revTPSS predicts that Hf2ZrRuN4 [Pmmm] has a near-Fermi-level density of states (DOS, window half-width ≈ 0.2 eV) of 0.338 states/eV per atom.